{"compound": "Cd2Sn2SSe2Te", "space_group": "Pmm2, no. 25", "system": "superlattice with a 4 + 4 repeat", "method": "LDA", "formation energy [eV per atom]": -0.4}
{"compound": "indium monoselenide (InSe)", "system": "nanosheet, bilayer, one layer rotated by 180°, Se directly above Se", "method": "rev-vdW-DF2", "ionization potential [eV]": 5.9}
{"compound": "TaWC2", "space_group": "P3m1, no. 156", "method": "SCAN", "density of states within about 0.4 eV of the Fermi level [states/eV per atom]": 0.558}
{"compound": "Li2TaNbO6", "space_group": "R3, no. 146", "system": "superlattice with a 2 + 2 repeat", "method": "GGA-PBEsol", "volume [Å³ per atom]": 11}
{"compound": "InGaSeTe", "system": "sheet, two layers, parallel, Se over a hollow", "method": "LDA", "remark": "doubtful", "ionization potential [eV]": 5.0}
{"compound": "otavite (cadmium carbonate)", "space_group": "R-3c, no. 167", "experiment": "a = 4.923, c = 16.287 Å (calcite type), density = 5.0265 g/cm³ (calcite type (otavite), 299 K, X-ray diffraction)", "method": "GGA-PBEsol", "lattice constant a [Å]": 4.951, "lattice constant c [Å]": 16.22, "density [g/cm³]": 4.988, "mean distance to the nearest neighbour [Å]": 1.493, "mean distance from Cd to its 6 nearest neighbours [Å]": 2.296}
{"compound": "niobium disulfide (NbS2)", "system": "nanosheet, bilayer, one layer rotated by 180°, S directly above S", "method": "PBE+D3(BJ)", "lattice constant a [Å]": 3.306, "mean distance to the nearest neighbour [Å]": 2.467, "height between the outermost atoms [Å]": 9.530, "spacing of the two layers' centres [Å]": 6.391}
{"compound": "MnCdAsI", "space_group": "P3m1, no. 156", "method": "GGA-PBEsol", "net magnetic moment [μB per atom]": 1.1}
{"compound": "Ag2InGaSe4", "space_group": "I-4, no. 82", "system": "superlattice with a 3 + 3 repeat", "method": "r²SCAN", "volume [Å³ per atom]": 26}
{"compound": "ScY2GaN4", "space_group": "R-3m, no. 166", "method": "GGA-PBEsol", "volume [Å³ per atom]": 12}
{"compound": "TaSiC2", "space_group": "P63mc", "method": "PET-OMAD-S (machine-learned potential)", "shear modulus (Hill average) [GPa]": 87.20, "Young's modulus (Hill average) [GPa]": 228.8, "elastic constant C11 [GPa]": 346.9, "elastic constant C12 [GPa]": 111.2, "elastic constant C13 [GPa]": 129.7, "elastic constant C33 [GPa]": 396.0}
{"compound": "antimony telluride (Sb2Te3)", "system": "nanosheet, 2L, parallel, top-layer Te over bottom-layer Sb", "method": "PBE+D3(BJ)", "electron affinity [eV]": 4.2}
{"compound": "PdBrCl", "space_group": "Cc", "system": "1 + 1 superlattice", "method": "B3LYP", "calculated band gap [eV]": 2.2}
{"compound": "2H-copper indium oxide", "method": "MACE-MPA-0 (machine-learned potential)", "formation energy [eV per atom]": -1.3}
{"compound": "Sb2SeTe2", "system": "nanosheet, 2L, parallel, top-layer Se over bottom-layer Sb", "method": "PBE+D3(BJ)", "remark": "doubtful", "electron affinity [eV]": 4.0}
{"compound": "TaS2", "system": "sheet", "method": "PBE+D3(BJ)", "density of states within about 0.2 eV of the Fermi level [states/eV per atom]": 0.744}